Computed values

compound	space group	case	theory	remark	effective mass of electrons [m0]	experiment
AlGaInP3	P3m1	-	WC	-	0.13	-
Al4As2GaP3	Imm2	-	PBE	doubtful	0.35	-
GeHfIn4O14Si2	Cm	-	PBEsol	-	0.34	-
BaO6SnSrTi	Pmm2	-	PBE	-	0.56	-
Mg4I5Br3	Cm	-	PBE+D3(BJ)	doubtful	0.34	-
GaInSe3	R3m	free-standing 2D crystal, 1-layer	LDA	-	0.14	-
AsBiCl8Tl2	Immm	-	LDA	-	0.42	-
Al6As4PSb	Cm	-	PBE	doubtful	0.33	-
S2W	P6_3/mmc	free-standing 2D crystal, 2-layer-thick film	PBE+D3(BJ)	-	0.60	-
C4Si3Ti	P3m1	-	PBEsol	-	0.44	-
Bi2Ge2O7	Fd-3m	-	rSCAN	-	0.57	-
Al3GaInSb5	Cm	-	rev-vdW-DF2	-	0.03	-
2H-Te2W	-	free-standing 2D crystal, 3-layer-thick film	rev-vdW-DF2	-	0.45	-
PbScAlSnO6	R3	-	r²SCAN	-	1.13	-
AlGaInN6Sc3	Cm	-	PBEsol	-	0.30	-
quartz (O2Si)	P3_221	-	WC	-	1.53	O2Si (amorphous): electron mass 0.5 m_e (film, tunnelling effective mass, thermally grown thin oxide, Fowler-Nordheim tunnelling)
Al2In2GaP5	Pm	-	r2SCAN+D3(BJ)-ATM	-	0.17	-
Al4InN10Sc4Y	P-1	-	optB88-vdW	-	0.45	-
β-GaS	P6_3/mmc	free-standing 2D crystal, 1-layer	PBE+D3	-	0.22	-
Hf2S8SnTi	-	free-standing 2D crystal	GLLB-SC	-	0.39	-
O5WZr	Cc	-	LDA	-	1.17	-
BiGeSbTe4	R3m	-	rev-vdW-DF2	-	0.09	-
S2Si	P4_2/nmc	free-standing 2D crystal, 4-layer-thick film	PBE+D3(BJ)	-	0.27	-
As2S3	P-1	free-standing 2D crystal, 2-layer-thick film	LDA	-	1.35	-
AlGaInO6Sc	Cm	-	PBE	-	0.33	-
MoSeTe	C2/m	free-standing 2D crystal, 1-layer	LDA	doubtful	0.56	-
CaCdF4	C2/m	-	PBEsol	-	0.53	-
HfSSe	P3m1	free-standing 2D crystal, 3-layer-thick film	r²SCAN	-	0.41	-
Sn3S2Se4	Cm	sheet, 1 layer	LDA	doubtful	0.30	-
CaZn3F8	Pm-3m	-	PBEsol	-	0.43	-
Cd2MgSeTe2	P3m1	-	AM05	-	0.10	-
BiS3Sb	Cm	free-standing 2D crystal, 2-layer-thick film	PBE+D4	-	0.32	-